Relaxed structures from a DFT study of Zr on Si's site at the Frank partial of interstitial type in Si (Fd-3m)

They can include metastable forms and reference structures, such as a clean host or a free molecule. Learned potentials proposed many of the starting structures, and made any amorphous part.

The defect in the dipole's cell (Si623Zr), relaxed in r2SCAN:
624
Lattice="20.0514 -20.3168 -0.0005 20.2121 20.3168 -0.0013 0 0 15.3992" pbc="T T T"
Si 25.356 -12.399 0.02
Si 18.655 -9.755 0.021
Si 14.129 -9.15 0.011
Si 20.904 -9.009 0.038
Si 14.14 -6.761 0.047
Si 30.06 4.182 0.001
Si 30.035 6.573 0.024
Si 25.572 6.786 0.042
Si 18.8 9.023 0.036
Si 25.587 9.18 0.005
Si 21.049 9.773 0.017
Si 14.336 12.396 0.012
Si 25.372 -10.057 0.055
Si 27.658 -9.532 0.096
Si 27.655 -7.152 0.106
Si 20.929 -6.656 0.076
Si 29.921 -6.578 0.111
Si 23.21 -5.971 0.092
Si 16.376 -5.892 0.068
Si 29.949 -4.186 0.125
Si 23.257 -3.591 0.13
Si 16.388 -3.513 0.117
Si 25.549 -2.889 0.148
Si 11.8 -2.809 0.123
Si 18.668 -2.735 0.124
Si 21.048 2.751 0.123
Si 27.93 2.868 0.125
Si 23.328 3.531 0.113
Si 16.457 3.603 0.136
Si 23.337 5.912 0.065
Si 16.5 5.979 0.096
Si 9.778 6.556 0.128
Si 18.778 6.671 0.075
Si 12.043 7.138 0.114
Si 12.041 9.519 0.093
Si 14.325 10.053 0.053
Si 18.72 -0.364 0.187
Si 20.999 0.379 0.183
Si 14.169 2.894 0.165
Si 9.757 4.16 0.175
Si 25.542 -0.455 0.255
Si 27.847 0.22 0.323
Si 14.176 0.473 0.278
Si 11.913 -0.294 0.427
Zr 30.356 1.603 1.188
Si 8.291 -1.337 1.474
Si 6.002 -1.136 1.6
Si 33.633 -0.972 1.622
Si 33.056 1.279 1.592
Si 35.743 -1.868 1.73
Si 5.937 1.125 1.657
Si 3.824 1.953 1.741
Si 37.767 1.974 1.734
Si 22.075 18.35 1.734
Si 19.708 -19.146 1.754
Si 17.562 -16 1.842
Si 6.383 -4.766 1.843
Si 8.501 -3.631 1.844
Si 22.123 16.009 1.836
Si 19.928 19.162 1.75
Si 24.115 -16.065 1.871
Si 19.755 -15.204 1.859
Si 26.442 -13.257 1.943
Si 13.134 -13.096 1.893
Si 19.756 -12.872 1.902
Si 15.311 -12.176 1.901
Si 21.991 -12.143 1.921
Si 15.298 -9.833 1.935
Si 10.816 -9.563 1.903
Si 10.859 -7.185 1.894
Si 33.325 -4.751 1.896
Si 35.595 -4.189 1.859
Si 6.359 4.735 1.899
Si 33.467 4.932 1.864
Si 28.841 7.222 1.923
Si 22.199 9.032 1.945
Si 28.894 9.602 1.902
Si 24.427 9.889 1.926
Si 17.702 12.16 1.914
Si 24.432 12.248 1.888
Si 19.936 12.889 1.896
Si 13.254 13.245 1.943
Si 26.615 13.225 1.871
Si 19.926 15.221 1.852
Si 28.742 -10.448 2.025
Si 22.017 -9.806 1.96
Si 24.294 -9.178 1.981
Si 17.523 -8.995 1.951
Si 31.002 -7.504 2.025
Si 24.322 -6.812 2.013
Si 17.532 -6.639 1.99
Si 26.606 -6.193 2.034
Si 12.982 -6.024 1.976
Si 19.793 -5.872 2.005
Si 12.97 -3.589 2.038
Si 19.825 -3.511 2.044
Si 15.232 -2.733 2.049
Si 24.478 2.749 2.047
Si 19.893 3.53 2.044
Si 26.735 3.613 2.038
Si 31.455 3.775 1.977
Si 19.922 5.894 2.003
Si 26.724 6.051 1.973
Si 13.111 6.204 2.043
Si 22.185 6.67 1.986
Si 15.392 6.824 2.017
Si 8.694 7.49 2.038
Si 15.413 9.187 1.98
Si 17.686 9.822 1.957
Si 10.957 10.435 2.022
Si 26.66 -3.775 2.063
Si 28.955 -3.15 2.084
Si 22.114 -2.784 2.058
Si 22.148 -0.409 2.111
Si 17.577 0.423 2.119
Si 17.603 2.799 2.063
Si 10.793 3.154 2.135
Si 13.073 3.798 2.08
Si 15.308 -0.338 2.175
Si 24.421 0.353 2.163
Si 28.929 -0.697 2.359
Si 10.873 0.718 2.428
Si 8.817 -0.066 3.337
Si 31.009 0.219 3.337
Si 34.474 1.919 3.417
Si 5.024 -1.927 3.547
Si 32.53 -1.577 3.57
Si 2.868 -1.159 3.649
Si 36.806 -1.121 3.644
Si 36.669 1.191 3.607
Si 7.139 1.595 3.577
Si 20.731 -18.344 3.679
Si 2.82 1.154 3.665
Si 18.894 18.367 3.669
Si 20.829 -16.002 3.778
Si 23.046 -15.265 3.799
Si 16.486 -15.231 3.784
Si 23.079 -12.951 3.842
Si 16.44 -12.905 3.821
Si 18.651 -12.096 3.833
Si 11.96 -10.208 3.834
Si 9.709 -6.534 3.81
Si 5.177 -4.216 3.759
Si 9.725 -4.145 3.792
Si 32.252 -3.867 3.812
Si 7.443 3.878 3.82
Si 30.01 4.206 3.798
Si 34.542 4.208 3.787
Si 29.996 6.59 3.836
Si 32.134 7.75 3.818
Si 27.745 10.254 3.828
Si 21.05 12.114 3.823
Si 27.786 12.619 3.802
Si 23.263 12.921 3.809
Si 16.609 12.975 3.83
Si 23.221 15.243 3.766
Si 16.625 15.295 3.777
Si 18.844 16.023 3.768
Si 25.359 -12.394 3.868
Si 25.377 -10.05 3.904
Si 18.657 -9.754 3.872
Si 27.661 -9.522 3.945
Si 14.125 -9.149 3.863
Si 20.906 -9.006 3.889
Si 14.139 -6.76 3.899
Si 20.933 -6.654 3.925
Si 23.213 -5.967 3.942
Si 16.376 -5.891 3.919
Si 23.336 5.913 3.916
Si 16.5 5.979 3.945
Si 18.779 6.671 3.925
Si 25.569 6.789 3.897
Si 18.801 9.022 3.885
Si 25.586 9.183 3.855
Si 12.041 9.519 3.944
Si 21.049 9.772 3.866
Si 14.326 10.05 3.905
Si 14.338 12.391 3.866
Si 27.66 -7.138 3.957
Si 29.924 -6.558 3.96
Si 29.945 -4.158 3.998
Si 23.262 -3.589 3.977
Si 16.388 -3.512 3.967
Si 25.553 -2.883 3.998
Si 11.799 -2.809 3.973
Si 18.668 -2.735 3.973
Si 18.722 -0.364 4.034
Si 21.001 0.379 4.029
Si 21.046 2.751 3.973
Si 27.938 2.837 3.95
Si 14.169 2.893 4.014
Si 23.325 3.532 3.965
Si 16.457 3.603 3.986
Si 9.757 4.16 4.025
Si 9.778 6.556 3.978
Si 12.043 7.138 3.964
Si 25.57 -0.461 4.103
Si 14.175 0.473 4.127
Si 27.851 0.306 4.219
Si 11.912 -0.294 4.277
Si 8.292 -1.336 5.325
Si 6.004 -1.137 5.448
Si 33.687 1.18 5.44
Si 31.396 1.379 5.393
Si 33.725 -1.087 5.5
Si 5.935 1.124 5.507
Si 37.733 1.98 5.547
Si 19.682 -19.142 5.583
Si 35.83 -1.933 5.578
Si 3.823 1.954 5.59
Si 22.064 18.353 5.578
Si 19.913 19.163 5.59
Si 24.115 -16.065 5.721
Si 17.569 -15.997 5.699
Si 19.762 -15.205 5.712
Si 13.093 -13.193 5.733
Si 15.274 -12.22 5.747
Si 10.857 -7.182 5.747
Si 6.383 -4.765 5.695
Si 33.333 -4.729 5.739
Si 35.624 -4.235 5.711
Si 8.501 -3.631 5.695
Si 31.206 3.675 5.719
Si 6.36 4.736 5.748
Si 33.324 4.8 5.7
Si 24.432 12.247 5.739
Si 19.937 12.888 5.743
Si 26.615 13.225 5.724
Si 19.926 15.22 5.696
Si 22.121 16.011 5.683
Si 26.442 -13.255 5.792
Si 19.758 -12.873 5.753
Si 21.992 -12.145 5.771
Si 15.281 -9.864 5.782
Si 22.016 -9.809 5.81
Si 10.813 -9.557 5.757
Si 24.291 -9.183 5.831
Si 17.509 -9.011 5.8
Si 17.526 -6.65 5.839
Si 12.98 -6.022 5.827
Si 26.733 6.05 5.822
Si 22.185 6.669 5.837
Si 28.847 7.231 5.767
Si 22.199 9.032 5.795
Si 15.414 9.186 5.831
Si 28.893 9.608 5.756
Si 17.686 9.825 5.804
Si 24.428 9.889 5.778
Si 17.702 12.163 5.758
Si 13.254 13.26 5.785
Si 28.743 -10.444 5.873
Si 31.004 -7.495 5.872
Si 24.314 -6.819 5.863
Si 26.594 -6.202 5.885
Si 19.789 -5.878 5.853
Si 26.634 -3.794 5.917
Si 12.969 -3.588 5.888
Si 19.823 -3.514 5.892
Si 22.114 -2.785 5.904
Si 15.231 -2.732 5.899
Si 24.49 2.748 5.89
Si 17.602 2.798 5.913
Si 19.891 3.53 5.894
Si 26.754 3.61 5.876
Si 13.073 3.796 5.93
Si 19.922 5.894 5.853
Si 13.112 6.203 5.892
Si 15.393 6.823 5.868
Si 8.695 7.493 5.887
Si 10.958 10.441 5.869
Si 28.91 -3.148 5.956
Si 22.148 -0.408 5.957
Si 15.308 -0.338 6.024
Si 17.577 0.422 5.967
Si 24.421 0.352 6
Si 10.793 3.153 5.985
Si 28.837 -0.706 6.244
Si 10.871 0.717 6.279
Si 8.814 -0.065 7.189
Si 30.86 0.074 7.214
Si 5.023 -1.926 7.394
Si 32.539 -1.581 7.423
Si 7.133 1.595 7.429
Si 34.642 1.949 7.408
Si 20.71 -18.345 7.52
Si 2.866 -1.158 7.491
Si 36.825 -1.137 7.508
Si 2.804 1.155 7.508
Si 36.792 1.177 7.5
Si 18.912 18.358 7.526
Si 20.831 -16.005 7.631
Si 16.471 -15.222 7.624
Si 5.177 -4.216 7.61
Si 9.725 -4.144 7.645
Si 34.515 4.238 7.619
Si 23.22 15.243 7.614
Si 16.64 15.276 7.639
Si 18.855 16.015 7.621
Si 23.048 -15.268 7.65
Si 23.079 -12.954 7.692
Si 16.436 -12.901 7.667
Si 25.358 -12.397 7.718
Si 18.648 -12.097 7.681
Si 11.961 -10.224 7.679
Si 18.654 -9.756 7.721
Si 14.121 -9.158 7.71
Si 20.902 -9.009 7.738
Si 14.138 -6.766 7.747
Si 9.707 -6.533 7.663
Si 32.252 -3.87 7.658
Si 7.442 3.877 7.67
Si 29.971 4.181 7.658
Si 29.996 6.569 7.677
Si 25.574 6.785 7.746
Si 32.13 7.729 7.66
Si 18.802 9.023 7.733
Si 25.587 9.179 7.707
Si 21.051 9.772 7.716
Si 27.745 10.254 7.683
Si 21.051 12.113 7.672
Si 14.337 12.399 7.711
Si 27.786 12.618 7.656
Si 23.264 12.921 7.659
Si 16.615 12.962 7.684
Si 25.375 -10.053 7.753
Si 27.66 -9.526 7.794
Si 27.658 -7.144 7.805
Si 20.927 -6.659 7.775
Si 29.921 -6.562 7.81
Si 23.206 -5.972 7.791
Si 16.373 -5.895 7.767
Si 29.941 -4.164 7.845
Si 23.249 -3.596 7.828
Si 16.387 -3.515 7.816
Si 25.535 -2.889 7.85
Si 11.799 -2.809 7.824
Si 18.666 -2.737 7.821
Si 21.049 2.75 7.821
Si 27.91 2.824 7.815
Si 23.33 3.529 7.811
Si 16.458 3.601 7.836
Si 23.339 5.911 7.766
Si 16.502 5.976 7.795
Si 9.777 6.556 7.827
Si 18.78 6.67 7.775
Si 12.043 7.136 7.811
Si 12.041 9.517 7.789
Si 14.324 10.054 7.751
Si 18.719 -0.365 7.882
Si 20.997 0.378 7.875
Si 14.169 2.893 7.864
Si 9.756 4.159 7.874
Si 25.528 -0.466 7.96
Si 14.176 0.473 7.977
Si 11.912 -0.294 8.128
Si 27.787 0.3 8.09
Si 8.285 -1.335 9.175
Si 31.371 1.352 9.188
Si 5.996 -1.136 9.299
Si 33.658 1.153 9.31
Si 35.833 -1.941 9.436
Si 33.722 -1.11 9.36
Si 5.922 1.125 9.356
Si 3.805 1.951 9.441
Si 37.784 1.982 9.446
Si 22.081 18.351 9.428
Si 19.935 19.161 9.443
Si 19.72 -19.145 9.458
Si 17.559 -15.993 9.543
Si 6.381 -4.766 9.547
Si 8.498 -3.629 9.545
Si 19.933 15.216 9.549
Si 22.127 16.009 9.534
Si 24.115 -16.069 9.571
Si 19.754 -15.205 9.558
Si 26.44 -13.259 9.642
Si 13.087 -13.203 9.58
Si 19.755 -12.874 9.601
Si 15.269 -12.227 9.596
Si 21.989 -12.148 9.62
Si 15.277 -9.87 9.631
Si 10.814 -9.57 9.603
Si 17.505 -9.016 9.649
Si 10.859 -7.191 9.595
Si 33.329 -4.732 9.588
Si 35.622 -4.243 9.562
Si 31.199 3.649 9.554
Si 6.359 4.733 9.598
Si 33.313 4.788 9.554
Si 28.851 7.208 9.616
Si 22.2 9.032 9.646
Si 28.895 9.589 9.606
Si 24.429 9.888 9.629
Si 17.707 12.154 9.611
Si 24.432 12.247 9.59
Si 19.94 12.885 9.593
Si 26.615 13.223 9.578
Si 13.253 13.256 9.634
Si 28.741 -10.45 9.722
Si 22.011 -9.813 9.659
Si 24.286 -9.189 9.68
Si 31.004 -7.51 9.716
Si 24.308 -6.826 9.712
Si 17.521 -6.655 9.688
Si 26.588 -6.212 9.733
Si 12.981 -6.028 9.676
Si 19.783 -5.883 9.703
Si 12.969 -3.591 9.738
Si 19.815 -3.519 9.742
Si 15.232 -2.734 9.749
Si 24.48 2.743 9.746
Si 19.896 3.53 9.744
Si 26.741 3.601 9.733
Si 19.925 5.895 9.704
Si 26.731 6.041 9.676
Si 13.111 6.203 9.741
Si 22.189 6.669 9.688
Si 15.392 6.821 9.715
Si 8.693 7.488 9.736
Si 15.414 9.183 9.675
Si 17.688 9.818 9.655
Si 10.958 10.431 9.716
Si 26.624 -3.806 9.762
Si 28.902 -3.169 9.801
Si 22.101 -2.791 9.755
Si 22.125 -0.414 9.809
Si 17.579 0.422 9.817
Si 17.605 2.798 9.763
Si 10.792 3.153 9.834
Si 13.072 3.797 9.779
Si 15.309 -0.339 9.873
Si 24.388 0.345 9.854
Si 28.824 -0.73 10.074
Si 10.871 0.717 10.128
Si 8.813 -0.064 11.035
Si 30.843 0.081 11.042
Si 5.02 -1.924 11.248
Si 32.523 -1.583 11.28
Si 7.132 1.595 11.273
Si 34.598 1.93 11.283
Si 20.715 -18.347 11.4
Si 2.863 -1.158 11.351
Si 36.849 -1.139 11.35
Si 2.808 1.155 11.375
Si 36.763 1.174 11.36
Si 18.93 18.356 11.372
Si 20.827 -16.005 11.478
Si 23.045 -15.27 11.498
Si 16.466 -15.229 11.474
Si 23.076 -12.957 11.542
Si 16.431 -12.907 11.515
Si 18.644 -12.101 11.53
Si 11.962 -10.23 11.528
Si 9.708 -6.536 11.509
Si 5.175 -4.213 11.461
Si 9.725 -4.145 11.492
Si 32.244 -3.875 11.509
Si 7.442 3.877 11.52
Si 29.987 4.142 11.514
Si 34.51 4.226 11.469
Si 30.01 6.539 11.527
Si 32.133 7.721 11.51
Si 27.753 10.239 11.536
Si 21.049 12.114 11.525
Si 27.79 12.609 11.508
Si 23.262 12.922 11.51
Si 16.617 12.958 11.533
Si 23.22 15.244 11.468
Si 16.644 15.272 11.487
Si 18.857 16.014 11.469
Si 25.355 -12.402 11.567
Si 25.37 -10.06 11.602
Si 18.65 -9.76 11.57
Si 27.655 -9.534 11.643
Si 14.121 -9.16 11.56
Si 20.898 -9.015 11.587
Si 14.138 -6.768 11.597
Si 20.921 -6.664 11.624
Si 23.199 -5.981 11.64
Si 16.373 -5.896 11.618
Si 23.342 5.912 11.619
Si 16.5 5.978 11.645
Si 18.779 6.671 11.625
Si 25.579 6.785 11.598
Si 18.8 9.024 11.587
Si 25.589 9.178 11.558
Si 12.041 9.516 11.641
Si 21.049 9.772 11.567
Si 14.326 10.044 11.597
Si 14.342 12.384 11.552
Si 27.651 -7.155 11.653
Si 29.92 -6.589 11.651
Si 29.936 -4.204 11.676
Si 23.239 -3.605 11.675
Si 16.387 -3.516 11.667
Si 25.523 -2.909 11.697
Si 11.8 -2.81 11.672
Si 18.666 -2.737 11.673
Si 18.717 -0.365 11.736
Si 20.994 0.378 11.731
Si 21.05 2.751 11.675
Si 27.919 2.796 11.657
Si 14.169 2.894 11.713
Si 23.333 3.531 11.667
Si 16.458 3.603 11.685
Si 9.756 4.158 11.725
Si 9.777 6.554 11.677
Si 12.042 7.135 11.662
Si 25.506 -0.485 11.798
Si 14.177 0.473 11.826
Si 27.758 0.262 11.91
Si 11.913 -0.294 11.976
Si 8.29 -1.335 13.023
Si 6.003 -1.136 13.149
Si 31.317 1.279 13.092
Si 33.758 -1.119 13.189
Si 5.937 1.125 13.207
Si 33.622 1.147 13.204
Si 19.678 -19.144 13.322
Si 35.863 -1.944 13.273
Si 3.825 1.953 13.293
Si 37.726 1.976 13.322
Si 22.067 18.354 13.287
Si 19.917 19.162 13.306
Si 24.114 -16.066 13.421
Si 17.56 -15.999 13.39
Si 19.754 -15.21 13.406
Si 13.089 -13.211 13.43
Si 15.269 -12.228 13.446
Si 10.816 -9.567 13.45
Si 10.859 -7.188 13.443
Si 6.383 -4.764 13.394
Si 33.341 -4.763 13.417
Si 35.627 -4.243 13.405
Si 8.501 -3.63 13.393
Si 31.212 3.609 13.423
Si 6.359 4.735 13.448
Si 33.32 4.776 13.41
Si 24.431 12.248 13.438
Si 19.936 12.888 13.446
Si 26.614 13.226 13.422
Si 19.927 15.219 13.404
Si 22.121 16.011 13.387
Si 26.441 -13.257 13.492
Si 19.751 -12.879 13.45
Si 21.984 -12.155 13.47
Si 15.278 -9.87 13.481
Si 22.004 -9.821 13.509
Si 24.277 -9.203 13.53
Si 17.507 -9.016 13.499
Si 17.524 -6.654 13.539
Si 12.981 -6.025 13.524
Si 26.743 6.042 13.528
Si 22.185 6.67 13.536
Si 28.878 7.181 13.476
Si 22.199 9.033 13.496
Si 15.413 9.187 13.529
Si 28.907 9.575 13.463
Si 17.685 9.825 13.509
Si 24.427 9.889 13.476
Si 17.701 12.163 13.469
Si 13.259 13.235 13.472
Si 28.741 -10.449 13.572
Si 31.005 -7.507 13.57
Si 24.292 -6.845 13.562
Si 26.567 -6.244 13.584
Si 19.787 -5.881 13.554
Si 26.59 -3.853 13.609
Si 12.969 -3.59 13.587
Si 19.82 -3.517 13.594
Si 28.86 -3.261 13.617
Si 22.109 -2.788 13.607
Si 15.231 -2.733 13.598
Si 24.493 2.746 13.599
Si 17.602 2.798 13.613
Si 19.892 3.53 13.594
Si 26.765 3.604 13.565
Si 13.073 3.797 13.629
Si 19.922 5.894 13.554
Si 13.111 6.204 13.592
Si 15.392 6.824 13.566
Si 8.694 7.489 13.587
Si 10.957 10.433 13.569
Si 22.135 -0.411 13.663
Si 15.308 -0.338 13.724
Si 17.577 0.423 13.669
Si 24.405 0.35 13.704
Si 10.793 3.153 13.684
Si 28.784 -0.861 13.822
Si 10.874 0.717 13.977
Si 30.804 -0.245 14.789
Si 8.818 -0.067 14.886
Si 5.025 -1.926 15.096
Si 32.589 -1.695 15.082
Si 7.141 1.595 15.126
Si 20.728 -18.345 15.235
Si 2.869 -1.158 15.199
Si 36.814 -1.132 15.219
Si 2.818 1.154 15.216
Si 36.678 1.177 15.237
Si 34.478 1.899 15.226
Si 18.902 18.363 15.237
Si 20.827 -16.004 15.328
Si 23.044 -15.268 15.349
Si 16.477 -15.23 15.319
Si 5.177 -4.215 15.309
Si 9.725 -4.145 15.341
Si 32.268 -3.95 15.343
Si 34.532 4.21 15.311
Si 27.787 12.615 15.35
Si 23.22 15.244 15.316
Si 18.847 16.02 15.323
Si 23.076 -12.954 15.392
Si 16.435 -12.905 15.365
Si 18.647 -12.098 15.379
Si 11.965 -10.21 15.376
Si 9.709 -6.535 15.358
Si 7.443 3.878 15.37
Si 32.156 7.747 15.363
Si 27.747 10.249 15.374
Si 21.049 12.115 15.375
Si 23.262 12.922 15.358
Si 16.609 12.974 15.391
Si 16.627 15.294 15.351
